Simulation summary

HfZn2Al (space group P4/mmm), (221) surface | r2SCAN meta-GGA | electron work function 4.18 eV
MnNiSn (space group Cmcm), (112) surface | r2SCAN meta-GGA | electron work function 4.35 eV